Crystal; Symmetry; System; Functional; Remark; Result
Mo(110)/a-Al2O3/Mo(110) stack with 6.2 extra O atoms per nm²; -; mean line of the regular O atoms 3 to 5.5 Å from the metal in the amorphous Al2O3 in a stack; PBEsol on r2SCAN geometries; "one small model of the interface; the stack has a lower, rebuilt form"; standard deviation of the site-resolved initial-state O 1s XPS shifts 0.45 eV
Si-terminated bare CoSi2(111) surface (outermost trilayer Si-Co-Si); -; "N atom (bonded to 2 C and Zr, and to Si of the surface; one of 3 alike) of intact adsorbed Zr(NMe2)4, adsorption density 0.91 nm⁻²"; RPBE ΔSCF on r2SCAN+rVV10 geometries; not checked against measurements; N 1s BE shift (adsorbate-free surface WF added, ref. N bonded to 2 C and Zr in TDMAZ gas) 1.16 eV
otherwise adsorbate-free In0.25Ga0.75N(10-10) surface; -; reaction CH3* + H* → CH4(g) (recombinative desorption) at two bonded surface atoms (Ga-CH3 and N-H), slab model with a 1.39 nm² lateral cell; r2SCAN+rVV10; "this method missed its lab check on barriers; one random arrangement of the alloy"; "reaction barrier 2.35 eV; ΔE‡_rev (adsorbed products) 1.03 eV"
uncovered (111) face of aluminum; -; "surface Al atom (bonded to 6 Al, and to Cl of the adsorbate; 0.4 Å above the adsorbate-free surface's top heavy atom) beside adsorbed atomic Cl, adsorption density 0.91 nm⁻²"; r2SCAN+rVV10; -; "Al–Al bond length 2.86 Å; Al(surface)-Cl(adsorbate) bond distance 2.19 Å"
SiMe3(NHSiMe3) adsorbed on bare Pt(111); -; molecularly adsorbed at 0.94 per nm²; vdW-DF2; "the same calculation in r2SCAN+rVV10 missed its lab check; at best metastable, as a reacted form is lower in r2SCAN+rVV10"; adsorption energy (negative if bound) -0.77 eV
reaction Ru(Me-amd)2(CO)2* + O* → Ru(Me-amd)2(CO)* + CO2* on Ru(0001); -; Me-amd: N,N'-dimethylacetamidinate; optB88-vdW//rev-vdW-DF2; "the same calculation in rev-vdW-DF2 missed its lab check; only an estimate, as no saddle converged"; activation energy Ea (reference: reactants adsorbed separately) 1.11 eV
zinc-blende GaAs; F-43m; Na on Ga's site; r2SCAN with HSE06 band edges; a further charge may be stable; "highest thermodynamically stable charge state 0.00 e; lowest value of q among the stable charge states -2 e"
amorphous SiO2 with one OH group to six Si (modelled as Si36O75H6); -; reaction Si-O + HF → Si-F + H-O of one molecule with one Si-O bond, at one 1.61 Å bond picked for a low transition state, with the attacked Si bonded to 4 O, and the leaving O to 2 Si at an angle of 130° to the bond; transition-state theory on r2SCAN+rVV10; "not checked against measurements; the glass is a bond-switching model; the attacked bond doesn't fully break; no tunnelling or back reaction"; "base-10 logarithm of the ZPE-inclusive rate prefactor in s⁻¹ at 25 °C 13.0; log₁₀ k (k in s⁻¹, from the reactant complex, 400 °C) 5.1; log10 of the reaction rate per bond in s⁻¹ at 400 °C, in equilibrium with the gas at 1 bar 2.1; base-10 logarithm of the ZPE-inclusive rate prefactor in s⁻¹ at 400 °C 12.3; log₁₀ k (k in s⁻¹, from the reactant complex, 900 °C) 7.9; log10 of the reaction rate per bond in s⁻¹ at 900 °C, in equilibrium with the gas at 1 bar 3.6"
Ir(111) with one fcc-bound O atom per four top-layer Ir atoms (2×2 periodicity); -; "C atom (in C6H15O3Si; bonded to 3 H and C; 5.3 Å above the adsorbate-free surface's top heavy atom; one of 2 alike) of reacted Si(OEt)4 (split into C6H15O3Si (on Ir and O) and C2H5O (on Ir)), adsorption density 0.98 nm⁻²"; r2SCAN on r2SCAN+rVV10 geometries; other products may be lower; "ground-state Bader charge of C -0.02 e; range of initial-state C 1s core-level shifts among like atoms (max − min) 0.15 eV"
single Na atom on unsupported 1H-phase MoSe2 monolayer with one substitutional O at an upper-face Se site; -; adatom site after deposition from below; r2SCAN+rVV10; this method missed its lab check; atom height above the monolayer mid-plane -3.76 Å
interstitial H near the interface of Si3N4 on the polar faces of GaN; -; 0.2 Å into the amorphous Si3N4 from interface 2, the N face, (000-1), of GaN against Si3N4, bonded to 1 N at charge +1, bonded to 1 N at charge -1; HSE06; one site in one model; "net spin moment of the cell at charge +1 0.00 μ_B; H–N bond length, the shortest bond of the H atom, in charge state +1 1.02 Å; IAO partial charge on H (charge state +1) 0.31 e"
dissociative electron capture by gaseous PbBr3 to give PbBr2 + Br⁻; -; -; ωB97M-V//ωB97X-D3(BJ); not checked against measurements; thermochemical threshold at 0 K -2.46 eV
amorphous hydrogenated silicon nitride (SiN:H) with 20 atomic percent hydrogen (simulation cell Si44N62H26); -; reaction Si-H + H2S → Si-SH + H2 of one molecule with one Si-H bond, one representative bond, length 1.48 Å, reacting Si center with 1 H and 3 N neighbors, departing H with 1 Si; transition-state theory on r2SCAN+rVV10; "not checked against measurements; the glass is a bond-switching model; no tunnelling or back reaction"; "base-10 logarithm of the ZPE-inclusive rate prefactor in s⁻¹ at 25 °C 14.3; log₁₀ k (k in s⁻¹, from the reactant complex, 400 °C) 3.7; log10 of the reaction rate per bond in s⁻¹ at 400 °C, in equilibrium with the gas at 1 bar -10.0; base-10 logarithm of the ZPE-inclusive rate prefactor in s⁻¹ at 400 °C 13.5; log₁₀ k (k in s⁻¹, from the reactant complex, 900 °C) 7.7; log10 of the reaction rate per bond in s⁻¹ at 900 °C, in equilibrium with the gas at 1 bar -3.6"
amorphous mixed oxide of indium, gallium and zinc in the atomic proportions 1:3:6; -; "Ga atom (with a share of the trapped electrons; neighbours O at 1.83, 1.86 and 2.04 Å; nearest metal Ga at 2.41 Å; 1.7 Å from the defect) at an O vacancy holding one H (charge -1; as H on metal; the missing O was bonded to 1 In, 2 Ga and 1 Zn; nearest metals Ga at 1.7 Å, Ga at 1.7 Å, Zn at 1.9 Å, In at 2.6 Å and Ga at 3.2 Å)"; LAK on r2SCAN geometries; "such values missed their lab check; a learned potential made the glass; metals trap two of the electrons, and in HSE06 such forms are almost never as stable as charge +1"; "C_Q(⁷¹Ga) 31.1 MHz; EFG asymmetry parameter η 0.58"
cation–anion codoped Pca2₁ HfO2 (La on 6.25% of cation sites, F on 3.12% of anion sites); -; fully relaxed, single Hf30La2O62F2 SQS; r2SCAN+rVV10; not checked against measurements; "unit-cell parameter a 5.270 Å; b-axis length 5.063 Å; lattice constant c 5.092 Å"
gaseous La(iPr-fmd)2; -; name: bis(N,N'-diisopropylformamidinato)lanthanum; ωB97X-D3(BJ); -; ZPE 11.799 eV
reaction CH2C(C)CH* → CH2CC* + CH* on Ru/Si-terminated CsCl-type RuSi(110); -; -; RPBE//rev-vdW-DF2; not checked against measurements; reaction energy relative to isolated adsorbed species, without coadsorbate interactions 0.05 eV
amorphous In-Ga-Zn oxide (In:Ga:Zn = 2:1:1); -; "O atom (bonded to 2 In and 1 Ga; 3.59 Å from the defect) at interstitial H (charge -1; as a hydroxyl; nearest metals Ga at 2.4 Å, Ga at 2.7 Å, In at 2.7 Å, Ga at 2.8 Å and Ga at 3.1 Å)"; HSE06 on r2SCAN geometries; "such values missed their lab check; a learned potential made the glass; the structure isn't a minimum in HSE06; it may ionize in a larger cell; metals trap two of the electrons, and in HSE06 such forms are almost never as stable as charge +1; the sign means little, as η is near 1"; ¹⁷O quadrupolar coupling constant C_Q -3.29 MHz
amorphous Si3N4 with 4.3 F and 4.3 NH per nm²; -; "band of the Si-F stretch of F bonded to Si (the lower in wavenumber of 2 such; 4 modes per cell), computational cell 1.2 nm² in area"; r2SCAN+rVV10; "not checked against measurements; one small patch, and a learned potential made the glass; less sure, as it couples to atoms that were held"; infrared intensity per cell for polarization perpendicular to the surface 74 km/mol
bilayer of α-In2Se3-type In2S3 (fourfold side down) in AbBcA CaAbC stacking; -; atomic planes listed from the bottom, A/B/C for anions and a/b/c for cations; rev-vdW-DF2; "not checked against measurements; rough, as the gap is nearly or fully closed; a layer's own planes slip at some shifts, so it may keep its form only by symmetry"; "Ev vs. top-surface vacuum level -7.189 eV; conduction band edge Ec relative to the vacuum level on the upper side -7.188 eV"
reaction 3 MoI4(g) + 1/2 Si2Cl6(g) + 3/2 H2(g) → Mo3Si(s) + 6 I2(g) + 3 HCl(g); -; -; r2SCAN+rVV10//rev-vdW-DF2; this method missed its lab check, putting depositions too far uphill; "ΔEel for the reaction 5.55 eV; reaction free energy ΔG(T = 200 °C, pi = 1 bar for each gas) 3.36 eV; reaction free energy ΔG(T = 300 °C, pi = 1 bar for each gas) 2.93 eV; reaction free energy ΔG(T = 400 °C, pi = 1 bar for each gas) 2.51 eV"
MoO(NH2)(OH) adsorbed on the Mo/N-terminated (001) surface of β-Mo2N; -; -; r2SCAN+rVV10//rev-vdW-DF2; the same calculation in rev-vdW-DF2 missed its lab check; formation energy referenced to solid Mo and gas-phase NH3, H2O and H2 -3.15 eV
the aqueous cleavage of the Si-N bond of Si(NH2)(OH)2-NHSiH3 (a cluster model of silicon nitride) by OH⁻; -; 3 further explicit waters, etchant at 1 mol/L, associative path; LC-ωPBE-D3(BJ)/SMD//B3LYP-D4; "this method missed its lab check; probably overstates the barrier, as another protonated group would leave first; ωB97M-V's Si-N barriers are far below those from measured etch rates"; "maximum Gibbs energy rise from the reactants or any minimum to a later transition state at 25 °C 50.9 kJ mol⁻¹; base-10 logarithm of the per-bond Eyring rate in s⁻¹ at 25 °C and an etchant concentration of 1 mol L⁻¹ 3.9"
amorphous InGaZnO4 of low density (5.53 g/cm³); -; "O atom (bonded to 2 Ga and 2 Zn; to 2 Ga and 1 Zn without the defect; 3.19 Å from the defect) at an O vacancy (charge 0; the missing O was bonded to 1 In and 2 Ga; nearest metals Ga at 1.6 Å, In at 1.7 Å, Ga at 2.5 Å, Zn at 3.0 Å and Ga at 3.5 Å)"; LAK on r2SCAN geometries; "such values missed their lab check; a learned potential made the glass"; ¹⁷O quadrupolar coupling constant C_Q 3.55 MHz
amorphous mixed oxide of indium, gallium and zinc in the atomic proportions 2:3:1; -; "O atom (bonded to 2 Ga and 1 Zn; 2.83 Å from the defect) at interstitial H (charge +1; as a hydroxyl; nearest metals Ga at 2.4 Å, Ga at 2.5 Å, Ga at 2.8 Å, Ga at 2.8 Å and In at 3.2 Å)"; HSE06 on r2SCAN geometries; "such values missed their lab check; a learned potential made the glass"; ¹⁷O quadrupolar coupling constant C_Q 6.58 MHz
Si0.5Ge0.5(100)-2×1 capped with one Cl per dimer atom; -; "etch step (*Ge)GeCl3 → *GeCl + GeCl2(g) (GeCl2 leaving; once the site has reacted with 2 Cl2), Ge centre initially coordinated by Cl at 2.17, 2.17 and 2.18 Å and by Ge at 2.57 Å, 1.22 nm² supercell"; HSE06-D3(BJ)//r2SCAN+rVV10; "r2SCAN+rVV10 missed its lab check on desorption; includes the strain of a crowded layer; one random arrangement of the alloy"; "E_rxn to the isolated products 0.40 eV; ΔE_des of the gaseous product 0.58 eV"
gallium(III) nitride (GaN); -; F_N defect, charge +2, atom: N with 4 Ga at 1.89 to 1.97 Å, 3.2 Å from the defect; r2SCAN ΔSCF; such values missed their lab check; "N 1s XPS chemical shift relative to the defect-free host 0.96 eV; N 1s initial-state CLS vs. defect-free bulk 0.96 eV; ΔEB(N 1s) due to final-state effects (vs. the pristine host) 0.00 eV"
disilicon dinitride oxide (Si2N2O); Cmc21, orthorhombic; v_Si–F_O, charge -2, spin 1/2, about C1 symmetry, nucleus: F with 1 Si at 1.58 Å, part of the defect, 3.0 Å from the atom with the most spin; PBEsol on HSE06 geometries; in a test radical the isotropic part was over 25% off the all-electron value; "isotropic ¹⁹F hyperfine coupling constant -8.34 MHz; anisotropic ¹⁹F hyperfine constant b (A∥ = a + 2b) 2.45 MHz"
amorphous HfO2 surface with an OH density of 6.7 nm⁻²; -; "reaction O-H* + Hf(MeCp)2Me(OMe) → O-Hf(MeCp)2(OMe)* + CH4 (Hf(MeCp)2Me(OMe) = methoxo(methyl)bis(methylcyclopentadienyl)hafnium) at a full inhibitor layer of butylphosphonic acid (bound by BuPO3H2 + OH* → PC4H10O3* + H2O; 3.3 per nm²), 1.19 nm² of surface per supercell"; optB88-vdW//r2SCAN+rVV10; "not checked against measurements; a spectator ligand has slipped on or left its metal; an unconfirmed saddle; one patch of a glass that a learned potential made"; "transition-state energy relative to the separated reactants 1.33 eV; transition-state energy relative to the adsorbed state 2.51 eV; inhibitor-induced shift in transition-state energy (inhibited minus uninhibited surface, each at its best site) 1.98 eV"
wurtzite ZnO with Na on 8.33% of the cation sites and Al on 8.33% of the cation sites; -; stress-free, one quasi-random Zn40Na4Al4O48 cell; HSE06; not checked against measurements; "low-frequency dielectric constant for E ⊥ c, clamped cell 8.33; εzz (static, z ∥ c) at constant strain 9.19"
reaction Ni(CH2CHCH2)(Cp)* + H* → Ni(Cp)* + CH3CHCH2* on Ni(111); -; -; harmonic transition-state theory on r2SCAN+rVV10//rev-vdW-DF2; "the same calculation in rev-vdW-DF2 missed its lab check on barriers; the path may rise further; a much lower path may exist; only an estimate, as no saddle converged"; "lg(kf/s⁻¹) at 200 °C, site-normalised, unit coverages 0.2; lg(kf/s⁻¹) at 300 °C, site-normalised, unit coverages 2.3; lg(kf/s⁻¹) at 400 °C, site-normalised, unit coverages 3.8; log₁₀(k_−1/s⁻¹), reverse step, per site with θ = 1 for each reacting adsorbate, T = 300 °C -8.9"
ligand-exchange pathway from SiH2Cl2 + Al(C2H5)3 to SiHCl2CH2CH3 + AlH(C2H5)2 in the gas phase; -; -; PBE0-D3(BJ)//ωB97X-D3(BJ); not checked against measurements; enthalpy of the singlet transition state relative to the separated reactants at 298 K 37.4 kJ mol⁻¹